Calculated properties

- gaseous Hf(EtCp)(NMe2)3, name: tris(dimethylamido)(ethylcyclopentadienyl)hafnium: G0W0@ωB97X-D3(BJ)//ωB97X-D3(BJ) (remark: not checked against measurements) negative of the energy of occupied level 25 relative to vacuum, counted from the highest, degenerate levels grouped 26.6 eV, negative of the energy of occupied level 26 relative to vacuum, counted from the highest, degenerate levels grouped 26.9 eV, negative of the energy of occupied level 27 relative to vacuum, counted from the highest, degenerate levels grouped 39.1 eV
- gaseous dmamp, name: 1-dimethylamino-2-methyl-2-propoxyl radical: G0W0@ωB97X-D3(BJ)//ωB97X-D3(BJ) (remark: not checked against measurements) negative of the energy of occupied level 25 relative to vacuum, counted from the highest, degenerate levels grouped 24.4 eV, negative of the energy of occupied level 26 relative to vacuum, counted from the highest, degenerate levels grouped 28.7 eV, negative of the energy of occupied level 27 relative to vacuum, counted from the highest, degenerate levels grouped 29.7 eV, negative of the energy of occupied level 28 relative to vacuum, counted from the highest, degenerate levels grouped 30.8 eV